First-principles data

- monoclinic ordered Cs0.4Li0.6At (No. 12), (0 1 0) surface plane, 7.2-Å-thick slab: DFT-HSE06 specific surface energy 0.12 J/m²
- Be2SnGeP4 (I-4), (100) surface, 5.3 Å film: DFT-r2SCAN (remark: doubtful: the cells may differ in a second way, such as a distortion that only some of them made, so their differences needn't come from the stated change) specific surface energy 0.99 J/m²
- hexagonal Au2Ga2Sb (No. 194), (0001) surface plane, 12.8-Å-thick slab: r2SCAN+SOC specific surface energy 0.68 J/m²
- tetragonal VO (No. 129), (0 0 1) surface plane, 8.9-Å-thick slab: LDA+SOC (remark: doubtful: it includes the strain energy of another functional's geometry) specific surface energy 0.82 J/m²
- tetragonal Sc4AgCu (No. 123), (1 1 0) surface plane, 9.1-Å-thick slab: r2SCAN+D3(BJ) specific surface energy 1.50 J/m²
- tetragonal Zr2Ta2Rh (No. 139), (1 1 0) surface plane, 9.4-Å-thick slab: DFT-PBEsol specific surface energy 2.15 J/m²
- monoclinic Ba3CuIn (No. 12), (1 1 0) surface plane, 8.4-Å-thick slab: PET-OMAD-S (machine-learned potential) specific surface energy 0.25 J/m²
- monoclinic Ba2GeO2S2 (No. 11), (0 1 0) surface plane, 12.2-Å-thick slab: N12 (remark: doubtful: it includes the strain energy of another functional's geometry) specific surface energy 0.38 J/m²
- CdGeN2 (Pna21), (010) surface, 10.3 Å film: DFT-HSE06 specific surface energy 1.56 J/m²
- monoclinic Sr2ZnNAs (No. 11), (1 0 0) surface plane, 19.5-Å-thick slab: DFT-PBEsol specific surface energy 0.62 J/m²
- hexagonal Mg3Y3PdCu2 (No. 189), (10-10) surface plane, 19.2-Å-thick slab: SevenNet-0 (machine-learned potential) specific surface energy 0.86 J/m²
- orthorhombic Ta5NbMo6 (No. 71), (0 0 1) surface plane, 20.3-Å-thick slab: HSE12s (remark: doubtful: it includes the strain energy of another functional's geometry) specific surface energy 3.04 J/m²
- Li2O (P42/mnm), (101) surface, 10.0 Å film: r2SCAN+D4 specific surface energy 0.98 J/m²
- tetragonal Nb4VRu (No. 123), (1 0 1) surface plane, 9.0-Å-thick slab: PET-OMat-S (machine-learned potential) specific surface energy 2.43 J/m²
- monoclinic Sn5BiSe6 (No. 12), (0 1 0) surface plane, 6.2-Å-thick slab: DFT-HSE06 (remark: doubtful: it includes the strain energy of another functional's geometry) specific surface energy 0.39 J/m²
- orthorhombic HfGa2 (No. 65), (1 0 0) surface plane, 7.9-Å-thick slab: PET-OMat-S (machine-learned potential) specific surface energy 1.43 J/m²
- trigonal Nb2C (No. 164), (10-10) surface plane, 5.4-Å-thick slab: PET-OMat-S (machine-learned potential) specific surface energy 2.68 J/m²
- monoclinic CdHg2Se3 (No. 9), (0 1 0) surface plane, 13.0-Å-thick slab: Stillinger-Weber (force field) specific surface energy 0.65 J/m²
- orthorhombic CaIrGa4 (No. 51), (0 0 1) surface plane, 13.8-Å-thick slab: HISS (remark: doubtful: it includes the strain energy of another functional's geometry) specific surface energy 1.14 J/m²
- hexagonal ordered YTe0.5S0.5 (No. 194), (11-20) surface plane, 4.0-Å-thick slab: DFT (LDA) (remark: doubtful: it includes the strain energy of another functional's geometry) specific surface energy 0.99 J/m²
- CaSe2O5 (C2/c), (001) surface, 5.4 Å film: MACE-MPA-0 (machine-learned potential) specific surface energy 0.23 J/m²
- C11b Ti2Pd, (1 0 1) surface plane, 14.7-Å-thick slab: DFT-HSE06 (remark: doubtful: it includes the strain energy of another functional's geometry) specific surface energy 2.24 J/m²
- orthorhombic Cu6Zn5Al (No. 65), (0 1 0) surface plane, 18.9-Å-thick slab: r2SCAN+rVV10 specific surface energy 1.63 J/m²
- tetragonal ordered In0.6Ga0.4Sb (No. 119), (1 0 0) surface plane, 4.5-Å-thick slab: MACE-MPA-0 (machine-learned potential) specific surface energy 0.34 J/m²